Computed values

In-Ga-O in the amorphous phase (In:Ga at. ratio 1:1), O atom (bonded to 2 In and 1 Ga; 2.82 Å from the defect) at an O vacancy holding one H (charge -1; as H on metal; the missing O was bonded to 3 In and 1 Ga; nearest metals Ga at 1.7 Å, In at 2.0 Å, In at 2.4 Å, In at 2.7 Å and In at 2.9 Å) by r2SCAN (remark: not checked against measurements; a learned potential made the glass; the structure isn't a minimum in HSE06; it may ionize in a larger cell; metals trap two of the electrons, and in HSE06 such forms are almost never as stable as charge +1; without the cell's charged background, about 0.2 eV higher per unit of positive charge; with the core hole its sign may differ) -> initial-state O 1s core-level binding energy shift relative to the O average in the defect-free film 0.27 eV, initial-state oxygen 1s core-electron binding energy minus that of the same atom without the defect -0.28 eV
In-Ga-O in the amorphous phase (In:Ga at. ratio 3:1), O atom (bonded to 4 In; 3.24 Å from the defect) at interstitial H (charge -1; as H on metal; nearest metals In at 1.8 Å, In at 2.0 Å, Ga at 2.9 Å, In at 3.1 Å and In at 3.3 Å) by r2SCAN (remark: not checked against measurements; a learned potential made the glass; usually not the lowest form at this charge; without the cell's charged background, about 0.2 eV higher per unit of positive charge; with the core hole its sign may differ) -> initial-state O 1s core-level binding energy shift relative to the O average in the defect-free film 0.00 eV, initial-state oxygen 1s core-electron binding energy minus that of the same atom without the defect 0.30 eV
Ga-Zn-O in the amorphous phase (Ga:Zn at. ratio 1:5), O atom (bonded to 1 Ga and 2 Zn; 3.62 Å from the defect) at an O vacancy holding one H (charge -1; as H on metal; the missing O was bonded to 1 Ga and 3 Zn; nearest metals Ga at 1.6 Å, Zn at 1.8 Å, Zn at 2.1 Å, Zn at 2.7 Å and Ga at 3.2 Å) by r2SCAN (remark: not checked against measurements; a learned potential made the glass; metals trap two of the electrons, and in HSE06 such forms are almost never as stable as charge +1; without the cell's charged background, about 0.2 eV higher per unit of positive charge; with the core hole its sign may differ) -> initial-state O 1s core-level binding energy shift relative to the O average in the defect-free film -0.26 eV, initial-state oxygen 1s core-electron binding energy minus that of the same atom without the defect -0.07 eV
In-Zn-O in the amorphous phase (In:Zn at. ratio 1:2), O atom (bonded to 1 In and 3 Zn; 2.58 Å from the defect) at an O vacancy (charge 0; the missing O was bonded to 4 Zn; nearest metals Zn at 1.4 Å, Zn at 1.6 Å, Zn at 1.7 Å, Zn at 2.3 Å and Zn at 3.1 Å) by r2SCAN (remark: not checked against measurements; a learned potential made the glass; with the core hole its sign may differ) -> initial-state O 1s core-level binding energy shift relative to the O average in the defect-free film 0.13 eV, initial-state oxygen 1s core-electron binding energy minus that of the same atom without the defect 0.11 eV
am-Ga2O3, O atom (bonded to 3 Ga; 3.20 Å from the defect) at an O vacancy holding two H (charge +2; as one H on metal and a hydroxyl; the missing O was bonded to 3 Ga; nearest metals Ga at 1.8 Å, Ga at 1.9 Å, Ga at 2.3 Å, Ga at 3.0 Å and Ga at 3.7 Å) by r2SCAN (remark: not checked against measurements; a learned potential made the glass; without the cell's charged background, about 0.2 eV higher per unit of positive charge; with the core hole its sign may differ) -> initial-state O 1s core-level binding energy shift relative to the O average in the defect-free film -0.10 eV, initial-state oxygen 1s core-electron binding energy minus that of the same atom without the defect 0.13 eV
amorphous In-Ga-Zn oxide (In:Ga:Zn = 3:2:1), O atom (bonded to 1 In, 1 Ga and 1 Zn; 3.30 Å from the defect) at an O vacancy (charge 0; the missing O was bonded to 1 In, 1 Ga and 1 Zn; nearest metals In at 1.8 Å, Ga at 2.5 Å, Zn at 2.6 Å, Zn at 2.7 Å and In at 3.3 Å) by r2SCAN (remark: not checked against measurements; a learned potential made the glass; it may ionize in a larger cell; with the core hole its sign may differ) -> initial-state O 1s core-level binding energy shift relative to the O average in the defect-free film 0.27 eV, initial-state oxygen 1s core-electron binding energy minus that of the same atom without the defect -0.02 eV
amorphous InGaZnO_x (In/Ga/Zn molar ratio 1/2/1), O atom (bonded to 1 In, 1 Ga and 1 Zn; 3.26 Å from the defect) at an O vacancy with one H 3.9 Å away (charge -1; as H on metal; the missing O was bonded to 1 In and 2 Ga; the metals nearest to the vacant site are In at 1.4 Å, Ga at 1.7 Å, Zn at 2.2 Å, Ga at 2.8 Å and Zn at 3.6 Å) by r2SCAN (remark: not checked against measurements; a learned potential made the glass; metals trap two of the electrons, and in HSE06 such forms are almost never as stable as charge +1; without the cell's charged background, about 0.2 eV higher per unit of positive charge; with the core hole its sign may differ) -> initial-state O 1s core-level binding energy shift relative to the O average in the defect-free film -0.69 eV, initial-state oxygen 1s core-electron binding energy minus that of the same atom without the defect -0.26 eV
In-Ga-O in the amorphous phase (In:Ga at. ratio 2:1), O atom (bonded to 1 In and 2 Ga; 2.58 Å from the defect) at interstitial H (charge -1; as H on metal; nearest metals In at 1.7 Å, Ga at 2.6 Å, In at 2.8 Å, In at 3.0 Å and In at 3.4 Å) by r2SCAN (remark: not checked against measurements; a learned potential made the glass; usually not the lowest form at this charge; includes a lasting rearrangement of the glass; without the cell's charged background, about 0.2 eV higher per unit of positive charge; with the core hole its sign may differ) -> initial-state O 1s core-level binding energy shift relative to the O average in the defect-free film 0.49 eV, initial-state oxygen 1s core-electron binding energy minus that of the same atom without the defect -0.01 eV
amorphous InGaZnO_x (In/Ga/Zn molar ratio 1/4/1), O atom (bonded to 3 Ga and 1 Zn; 2.79 Å from the defect) at an O vacancy holding one H (charge +1; as H on metal; the missing O was bonded to 1 In, 1 Ga and 1 Zn; nearest metals Ga at 2.1 Å, Zn at 2.1 Å, In at 2.7 Å, Ga at 2.7 Å and Zn at 3.1 Å) by r2SCAN (remark: not checked against measurements; a learned potential made the glass; without the cell's charged background, about 0.2 eV higher per unit of positive charge; with the core hole its sign may differ) -> initial-state O 1s core-level binding energy shift relative to the O average in the defect-free film 0.10 eV, initial-state oxygen 1s core-electron binding energy minus that of the same atom without the defect 0.26 eV
Ga-Zn-O in the amorphous phase (Ga:Zn at. ratio 1:1), O atom (bonded to 2 Ga and 1 Zn; to 2 Ga and 2 Zn without the defect; 1.90 Å from the defect) at interstitial H (charge +1; as a hydroxyl; nearest metals Zn at 2.5 Å, Ga at 2.5 Å, Zn at 2.5 Å, Zn at 2.6 Å and Ga at 2.8 Å) by r2SCAN (remark: not checked against measurements; a learned potential made the glass; includes a lasting rearrangement of the glass; without the cell's charged background, about 0.2 eV higher per unit of positive charge; with the core hole its sign may differ) -> initial-state O 1s core-level binding energy shift relative to the O average in the defect-free film 0.32 eV, initial-state oxygen 1s core-electron binding energy minus that of the same atom without the defect 0.12 eV
amorphous InGaZnO_x (In/Ga/Zn molar ratio 3/1/1), O atom (bonded to 3 In; 3.99 Å from the defect) at interstitial H (charge -1; as a hydroxyl; nearest metals Zn at 2.6 Å, In at 2.9 Å, In at 2.9 Å, Ga at 3.0 Å and In at 3.1 Å) by r2SCAN (remark: not checked against measurements; a learned potential made the glass; it may ionize in a larger cell; metals trap two of the electrons, and in HSE06 such forms are almost never as stable as charge +1; without the cell's charged background, about 0.2 eV higher per unit of positive charge; with the core hole its sign may differ) -> initial-state O 1s core-level binding energy shift relative to the O average in the defect-free film -0.33 eV, initial-state oxygen 1s core-electron binding energy minus that of the same atom without the defect 0.09 eV
amorphous In2O3, O atom (bonded to 4 In; 3.89 Å from the defect) at interstitial H (charge -1; as H on metal; nearest metals In at 1.9 Å, In at 2.0 Å, In at 2.8 Å, In at 3.3 Å and In at 3.6 Å) by r2SCAN (remark: not checked against measurements; a learned potential made the glass; usually not the lowest form at this charge; without the cell's charged background, about 0.2 eV higher per unit of positive charge; with the core hole its sign may differ) -> initial-state O 1s core-level binding energy shift relative to the O average in the defect-free film -0.14 eV, initial-state oxygen 1s core-electron binding energy minus that of the same atom without the defect -0.16 eV
amorphous InGaZnO_x (In/Ga/Zn molar ratio 2/3/1), O atom (of a hydroxyl; neighbours Ga at 2.02 Å (which has 5 O), Ga at 2.04 Å (6 O), Ga at 2.23 Å (5 O); H at 0.969 Å; 0.97 Å from the defect) at interstitial H (charge -1; as a hydroxyl; nearest metals Ga at 2.4 Å, Ga at 2.5 Å, In at 2.6 Å, Ga at 2.7 Å and In at 2.9 Å) by r2SCAN (remark: not checked against measurements; a learned potential made the glass; it may ionize in a larger cell; metals trap two of the electrons, and in HSE06 such forms are almost never as stable as charge +1; without the cell's charged background, about 0.2 eV higher per unit of positive charge; with the core hole its sign may differ) -> initial-state O 1s core-level binding energy shift relative to the O average in the defect-free film 0.75 eV, initial-state oxygen 1s core-electron binding energy minus that of the same atom without the defect 1.66 eV
amorphous InGaZnO_x (In/Ga/Zn molar ratio 10/1/1), O atom (neighbours Ga at 1.84 Å (which has 4 O), In at 2.05 Å (6 O), In at 2.10 Å (5 O); 3.77 Å from the defect) at interstitial H (charge -1; as H on metal; nearest metals Zn at 1.9 Å, Ga at 2.0 Å, In at 2.1 Å, In at 3.1 Å and In at 3.1 Å) by r2SCAN (remark: not checked against measurements; a learned potential made the glass; usually not the lowest form at this charge; without the cell's charged background, about 0.2 eV higher per unit of positive charge; with the core hole its sign may differ) -> initial-state O 1s core-level binding energy shift relative to the O average in the defect-free film -0.30 eV, initial-state oxygen 1s core-electron binding energy minus that of the same atom without the defect -0.59 eV
amorphous InGaZnO_x (In/Ga/Zn molar ratio 5/1/3), O atom (bonded to 2 In and 1 Ga; 2.71 Å from the defect) at an O vacancy holding one H (charge -1; as H on metal; the missing O was bonded to 3 In and 1 Zn; nearest metals In at 1.6 Å, In at 2.0 Å, Zn at 2.1 Å, In at 2.7 Å and In at 3.4 Å) by r2SCAN (remark: not checked against measurements; a learned potential made the glass; it may ionize in a larger cell; metals trap two of the electrons, and in HSE06 such forms are almost never as stable as charge +1; without the cell's charged background, about 0.2 eV higher per unit of positive charge; with the core hole its sign may differ) -> initial-state O 1s core-level binding energy shift relative to the O average in the defect-free film -0.36 eV, initial-state oxygen 1s core-electron binding energy minus that of the same atom without the defect -0.19 eV
amorphous InGaZnO_x (In/Ga/Zn molar ratio 3/1/2), O atom (bonded to 1 In, 2 Ga and 1 Zn; 2.39 Å from the defect) at an O vacancy with one H 2.8 Å away (charge -1; as H on metal; the missing O was bonded to 2 In, 1 Ga and 1 Zn; the metals nearest to the vacant site are In at 1.5 Å, In at 2.1 Å, Zn at 2.2 Å, Ga at 2.2 Å and Ga at 3.4 Å) by r2SCAN (remark: not checked against measurements; a learned potential made the glass; metals trap two of the electrons, and in HSE06 such forms are almost never as stable as charge +1; without the cell's charged background, about 0.2 eV higher per unit of positive charge; with the core hole its sign may differ) -> initial-state O 1s core-level binding energy shift relative to the O average in the defect-free film 0.81 eV, initial-state oxygen 1s core-electron binding energy minus that of the same atom without the defect -0.23 eV
Ga-Zn-O in the amorphous phase (Ga:Zn at. ratio 2:1), O atom (of a hydroxyl; neighbours Ga at 1.89 Å (which has 5 O); H at 0.963 Å; 0.96 Å from the defect) at interstitial H (charge -1; as a hydroxyl; nearest metals Ga at 2.4 Å, Zn at 2.7 Å, Ga at 2.8 Å, Ga at 3.0 Å and Ga at 3.0 Å) by r2SCAN (remark: not checked against measurements; a learned potential made the glass; metals trap two of the electrons; without the cell's charged background, about 0.2 eV higher per unit of positive charge; with the core hole its sign may differ) -> initial-state O 1s core-level binding energy shift relative to the O average in the defect-free film -0.30 eV, initial-state oxygen 1s core-electron binding energy minus that of the same atom without the defect 0.14 eV
In-Ga-O in the amorphous phase (In:Ga at. ratio 1:2), O atom (bonded to 1 In and 2 Ga; 3.06 Å from the defect) at an O vacancy holding two H (charge +2; as one H on metal and a hydroxyl; the missing O was bonded to 2 In and 1 Ga; nearest metals Ga at 1.9 Å, In at 2.7 Å, Ga at 3.0 Å, Ga at 3.2 Å and In at 3.4 Å) by r2SCAN (remark: not checked against measurements; a learned potential made the glass; without the cell's charged background, about 0.2 eV higher per unit of positive charge; with the core hole its sign may differ) -> initial-state O 1s core-level binding energy shift relative to the O average in the defect-free film -0.43 eV, initial-state oxygen 1s core-electron binding energy minus that of the same atom without the defect -0.04 eV
amorphous InGaZnO4 (cooled at 270 K/ps), O vacancy (charge +2) by r2SCAN (remark: not checked against measurements; a learned potential made the glass; without the cell's charged background, about 0.2 eV higher per unit of positive charge; with the core hole its sign may differ; some sites aren't minima in HSE06; some sites include a lasting rearrangement of the glass) -> mean of 34 per-site averages of the initial-state O 1s XPS binding energy shift for oxygen within 4 Å of the defect, with respect to the same atoms in its absence 0.19 eV, initial-state O 1s core-level shift (CLS) in binding energy, averaged over O within a 4 Å radius of the defect versus the same atoms in the pristine host, lowest among 34 defect sites -0.13 eV, ΔBE(O 1s) (initial state, with defect minus without for the same atoms, mean over O at r ≤ 4 Å from the defect, max over 34 sites) 0.49 eV
amorphous Ga-Zn oxide (Ga:Zn = 1:2), O atom (bonded to 2 Ga and 1 Zn; 3.38 Å from the defect) at an O vacancy (charge +2; the missing O was bonded to 1 Ga and 3 Zn; nearest metals Zn at 2.3 Å, Zn at 2.8 Å, Zn at 3.3 Å, Zn at 3.3 Å and Zn at 3.6 Å) by r2SCAN (remark: not checked against measurements; a learned potential made the glass; includes a lasting rearrangement of the glass; without the cell's charged background, about 0.2 eV higher per unit of positive charge; with the core hole its sign may differ) -> initial-state O 1s core-level binding energy shift relative to the O average in the defect-free film -0.08 eV, initial-state oxygen 1s core-electron binding energy minus that of the same atom without the defect -0.07 eV
amorphous In-Ga-Zn oxide (In:Ga:Zn = 2:1:2), O atom (bonded to 1 Ga and 3 Zn; 3.54 Å from the defect) at interstitial H (charge -1; as a hydroxyl; nearest metals Zn at 2.4 Å, In at 2.5 Å, Zn at 2.6 Å, Zn at 3.0 Å and In at 3.0 Å) by r2SCAN (remark: not checked against measurements; a learned potential made the glass; it may ionize in a larger cell; metals trap two of the electrons, and in HSE06 such forms are almost never as stable as charge +1; includes a lasting rearrangement of the glass; without the cell's charged background, about 0.2 eV higher per unit of positive charge; with the core hole its sign may differ) -> initial-state O 1s core-level binding energy shift relative to the O average in the defect-free film -0.37 eV, initial-state oxygen 1s core-electron binding energy minus that of the same atom without the defect -0.01 eV
amorphous InGaZnO_x (In/Ga/Zn molar ratio 5/1/6), O atom (bonded to 1 In, 1 Ga and 1 Zn; 2.82 Å from the defect) at an O vacancy holding one H (charge +1; as H on metal; the missing O was bonded to 4 Zn; nearest metals Zn at 1.9 Å, Zn at 1.9 Å, Zn at 1.9 Å, Zn at 2.2 Å and Ga at 3.4 Å) by r2SCAN (remark: not checked against measurements; a learned potential made the glass; without the cell's charged background, about 0.2 eV higher per unit of positive charge; with the core hole its sign may differ) -> initial-state O 1s core-level binding energy shift relative to the O average in the defect-free film 0.62 eV, initial-state oxygen 1s core-electron binding energy minus that of the same atom without the defect 0.18 eV
amorphous Ga-Zn oxide (Ga:Zn = 5:1), O atom (bonded to 2 Ga and 1 Zn; 3.47 Å from the defect) at interstitial H (charge -1; as a hydroxyl; nearest metals Ga at 2.3 Å, Ga at 2.4 Å, Ga at 2.6 Å, Ga at 2.7 Å and Zn at 3.1 Å) by r2SCAN (remark: not checked against measurements; a learned potential made the glass; metals trap two of the electrons; without the cell's charged background, about 0.2 eV higher per unit of positive charge; with the core hole its sign may differ) -> initial-state O 1s core-level binding energy shift relative to the O average in the defect-free film -0.06 eV, initial-state oxygen 1s core-electron binding energy minus that of the same atom without the defect 0.00 eV
In-Ga-O in the amorphous phase (In:Ga at. ratio 1:5), O atom (neighbours Ga at 1.77 Å (which has 4 O), Ga at 1.78 Å (4 O); 3.11 Å from the defect) at interstitial H (charge -1; as H on metal; nearest metals Ga at 1.5 Å, In at 2.5 Å, Ga at 2.8 Å, Ga at 2.9 Å and Ga at 3.2 Å) by r2SCAN (remark: not checked against measurements; a learned potential made the glass; usually not the lowest form at this charge; without the cell's charged background, about 0.2 eV higher per unit of positive charge; with the core hole its sign may differ) -> initial-state O 1s core-level binding energy shift relative to the O average in the defect-free film -0.67 eV, initial-state oxygen 1s core-electron binding energy minus that of the same atom without the defect -0.48 eV
amorphous In-Zn oxide (In:Zn = 1:3), O atom (bonded to 4 Zn; 2.90 Å from the defect) at an O vacancy (charge 0; the missing O was bonded to 1 In and 3 Zn; nearest metals Zn at 1.6 Å, Zn at 1.8 Å, Zn at 1.8 Å, In at 2.6 Å and Zn at 3.1 Å) by r2SCAN (remark: not checked against measurements; a learned potential made the glass; with the core hole its sign may differ) -> initial-state O 1s core-level binding energy shift relative to the O average in the defect-free film -0.02 eV, initial-state oxygen 1s core-electron binding energy minus that of the same atom without the defect -0.03 eV
In-Zn-O in the amorphous phase (In:Zn at. ratio 1:5), O atom (bonded to 1 In and 2 Zn; 3.16 Å from the defect) at an O vacancy holding one H (charge -1; as H on metal; the missing O was bonded to 2 In and 2 Zn; nearest metals Zn at 1.8 Å, Zn at 2.0 Å, In at 2.3 Å, In at 2.7 Å and Zn at 3.4 Å) by r2SCAN (remark: not checked against measurements; a learned potential made the glass; it may ionize in a larger cell; metals trap two of the electrons, and in HSE06 such forms are almost never as stable as charge +1; without the cell's charged background, about 0.2 eV higher per unit of positive charge; with the core hole its sign may differ) -> initial-state O 1s core-level binding energy shift relative to the O average in the defect-free film -0.48 eV, initial-state oxygen 1s core-electron binding energy minus that of the same atom without the defect -0.07 eV
amorphous In-Ga-Zn oxide (In:Ga:Zn = 1:3:2), O atom (bonded to 1 Ga and 2 Zn; 3.04 Å from the defect) at an O vacancy with one H 3.8 Å away (charge -1; as H on metal; the missing O was bonded to 3 Ga; the metals nearest to the vacant site are Ga at 1.4 Å, In at 2.1 Å, Zn at 2.4 Å, Ga at 3.3 Å and Ga at 3.4 Å) by r2SCAN (remark: not checked against measurements; a learned potential made the glass; metals trap two of the electrons, and in HSE06 such forms are almost never as stable as charge +1; without the cell's charged background, about 0.2 eV higher per unit of positive charge; with the core hole its sign may differ) -> initial-state O 1s core-level binding energy shift relative to the O average in the defect-free film -0.45 eV, initial-state oxygen 1s core-electron binding energy minus that of the same atom without the defect 0.02 eV
In-Zn-O in the amorphous phase (In:Zn at. ratio 2:1), O atom (bonded to 1 In and 3 Zn; 2.74 Å from the defect) at interstitial H (charge -1; as a hydroxyl; nearest metals Zn at 2.4 Å, In at 2.5 Å, Zn at 2.8 Å, Zn at 2.8 Å and Zn at 2.9 Å) by r2SCAN (remark: not checked against measurements; a learned potential made the glass; it may ionize in a larger cell; metals trap two of the electrons, and in HSE06 such forms are almost never as stable as charge +1; includes a lasting rearrangement of the glass; without the cell's charged background, about 0.2 eV higher per unit of positive charge; with the core hole its sign may differ) -> initial-state O 1s core-level binding energy shift relative to the O average in the defect-free film 0.08 eV, initial-state oxygen 1s core-electron binding energy minus that of the same atom without the defect 0.02 eV
In-Zn-O in the amorphous phase (In:Zn at. ratio 1:1), O atom (neighbours Zn at 1.97 Å (which has 4 O), In at 2.11 Å (5 O), In at 2.18 Å (6 O), In at 2.61 Å (4 O); 2.88 Å from the defect) at an O vacancy with one H 2.0 Å away (charge -1; as H on metal; the missing O was bonded to 1 In and 3 Zn; the metals nearest to the vacant site are In at 1.6 Å, Zn at 1.9 Å, Zn at 2.1 Å, Zn at 2.6 Å and Zn at 3.3 Å) by r2SCAN (remark: not checked against measurements; a learned potential made the glass; it may ionize in a larger cell; metals trap two of the electrons, and in HSE06 such forms are almost never as stable as charge +1; without the cell's charged background, about 0.2 eV higher per unit of positive charge; with the core hole its sign may differ) -> initial-state O 1s core-level binding energy shift relative to the O average in the defect-free film -0.01 eV, initial-state oxygen 1s core-electron binding energy minus that of the same atom without the defect -0.46 eV